{"formula": "monoclinic Ga1 Gd1 Rh1", "sg": "C2/m", "xc": "DFT-PBEsol", "calculated energy band gap [eV]": 0.00}
{"formula": "monoclinic Cu1 I4 In1", "sg": "C2/m", "xc": "PBE0", "calculated direct band gap [eV]": 1.626}